Simulation summary

Compound  Case  Functional  Remark  Result
gas-phase dissociative ionization e⁻ + Ta(O)Me → TaMe⁺ + O + 2 e⁻  -  CCSD(T)//ωB97X-D3(BJ)  not checked against measurements; a large triples correction  thermochemical threshold energy at 0 K 15.02 eV
HCOOH on OH-terminated hexagonal La2O3(0001) with 10.0 OH per square nanometre  coverage 0.83 per nm², reacted: split into CHO2 (on La) and H (on O), 1 O-H bond opened  HSE06-D3//r2SCAN+rVV10  not checked against measurements; one of several forms of this termination; the surface is metastable, as it has a lower form; other products may be lower  reactive adsorption energy from the gas (negative if exothermic) -1.90 eV
amorphous In-Ga oxide (In:Ga = 1:1)  O atom (bonded to 2 In and 2 Ga; 3.72 Å from the defect) at interstitial H (charge -1; as a hydroxyl; nearest metals Ga at 2.5 Å, In at 2.6 Å, In at 2.8 Å, In at 2.9 Å and In at 3.0 Å)  HSE06 on r2SCAN geometries  such values missed their lab check; a learned potential made the glass; metals trap two of the electrons, and in HSE06 such forms are almost never as stable as charge +1; includes a lasting rearrangement of the glass  quadrupole coupling C_Q of ¹⁷O 2.37 MHz
Rh(CH2CHCHCH2)Cp adsorbed on Rh(211)  -  optB88-vdW//rev-vdW-DF2  the same calculation in rev-vdW-DF2 missed its lab check on binding energies  harmonic free energy of adsorption at 10 Pa (200 °C) -2.52 eV; harmonic free energy of adsorption at 10 Pa (300 °C) -2.24 eV; harmonic free energy of adsorption at 10 Pa (400 °C) -1.96 eV
In2O3 (Ia-3) with Tl on 3.12% of the In sites (9.5×10²⁰ cm⁻³)  periodic array of neutral dopants, site beside 6 O, at the undoped r2SCAN lattice, site symmetry 2, no spin-orbit coupling  LAK on r2SCAN geometries  not checked against measurements; another form is close in energy, and other methods may prefer it  shift of the valence band edge on doping (aligned at the host's cores) 0.005 eV; spectral weight kept by the valence band edge 99 %; share of the valence band edge on Tl 1.1 %; shift of the conduction band edge on doping (aligned at the host's cores) -0.078 eV; spectral weight kept by the conduction band edge 99 %; share of the conduction band edge on Tl 4.4 %
wurtzite Ga0.75Sc0.25N with Gd on 2.08% of the cation sites  stress-free, one quasi-random Ga35Sc12GdN48 cell  r²SCAN  not checked against measurements  lattice constant a 3.286 Å; lattice constant c 5.220 Å
cyclo[C(CHC)CHCHCHCH](ads) → CHCHCHCHCCHC(ads) on Ir(111)  -  r2SCAN+rVV10//rev-vdW-DF2  not checked against measurements  reaction energy (each species adsorbed separately) -0.06 eV
OH-covered a-SiO2 with 4.1 OH nm⁻²  reaction O-H* + O-BCl2* → (O)2BCl* + HCl (later ligand exchange; following O-H* + BCl3 → O-BCl2* + HCl; the grafted B is bonded to one O and one OH of the surface), surface cell area 1.45 nm²  HSE06-D3(BJ)//r2SCAN+rVV10  not checked against measurements; one patch of a glass that a learned potential made  reaction energy (to the separated products) -0.03 eV; reaction energy (to the adsorbed products, before desorption) -0.29 eV; desorption energy of the gaseous product 0.26 eV
dissociative attachment process e + RhHF2 → H⁻ + RhF2 in the gas phase  -  r2SCAN-D4//ωB97X-D3(BJ)  not checked against measurements  thermochemical threshold energy at 0 K 1.72 eV
clean (111) facet of Cu  reaction RuO4 → RuO3* + O* at a full inhibitor layer of diethyl sulfide (bound by Et2S → C4H9S* + ½ H2; 2.7 per nm²), less one molecule per cell,, 1.48 nm² surface unit cell  r2SCAN+rVV10  -  Bader charge of the reacting Ru atom at the transition state 1.49 e; Bader charge of the reacting O atom at the transition state -1.04 e
β-phase Si3N4(10-10) with surface group densities of 4.5 nm⁻² (NH2) and 4.5 nm⁻² (NH)  reaction N-H* + SiMe3(NMe2) → N-SiMe3* + HNMe2 (first ligand exchange), surface cell area 1.32 nm²  r2SCAN+rVV10  -  length of the new Si-N bond in the product 1.75 Å
amorphous ternary oxide containing gallium and zinc in a mole ratio of 1 to 5  Zn atom (bonded to 4 O; 3.81 Å from the defect) at interstitial H (charge -1; as a hydroxyl; nearest metals Zn at 2.5 Å, Zn at 2.6 Å, Zn at 2.7 Å, Zn at 3.0 Å and Zn at 3.0 Å)  r²SCAN  such values missed their lab check; a learned potential made the glass; it may ionize in a larger cell; metals trap two of the electrons, and in HSE06 such forms are almost never as stable as charge +1  quadrupole coupling C_Q of ⁶⁷Zn -9.6 MHz; field-gradient asymmetry η 0.85